Calculated properties

Task: estimate the LAK on r2SCAN geometries result for InAlP2 (P-4m2) with Zn on 12.5% of the In sites (1.4×10²¹ cm⁻³) (ordered alloy, periodic array of neutral dopants, at the undoped r2SCAN lattice, no spin-orbit coupling) (remark: the same calculation in HSE06 missed its lab check).
Answer: optical effective mass of the holes 0.735 m_e and unscreened plasma energy 1.60 eV

Task: estimate the HSE06 on r2SCAN+rVV10 geometries result for 2H-WSe2 (P63/mmc) with Sb on 2.08% of the Se sites (6.7×10²⁰ cm⁻³) (bulk layered crystal, periodic array of neutral dopants, at the undoped r2SCAN+rVV10 lattice, no spin-orbit coupling) (remark: this method missed its lab check; the sampled k-points may miss some valleys).
Answer: optical effective mass of the holes 0.843 m_e and unscreened plasma energy 1.05 eV

Q: What does r²SCAN give for AlSb (F-43m) with Ge replacing 1.56% of the Sb atoms (2.7×10²⁰ cm⁻³) (periodic array of neutral dopants, at the undoped r2SCAN+rVV10 lattice, no spin-orbit coupling) (remark: the same calculation in HSE06 missed its lab check)?
A: The optical effective mass of the holes is 0.406 m_e and the unscreened plasma energy is 0.953 eV.

Q: What does LAK on r2SCAN+rVV10 geometries give for 2H-phase MoTe$_2$ (P63/mmc) with 4.17% Nb-for-Mo substitution (dopant concentration 5.4×10²⁰ cm⁻³) (bulk layered crystal, periodic array of neutral dopants, at the undoped r2SCAN+rVV10 lattice, no spin-orbit coupling) (remark: the same calculation in HSE06 missed its lab check; the sampled k-points may miss some valleys)?
A: The optical effective mass of the holes is 1.26 m_e and the unscreened plasma energy is 0.770 eV.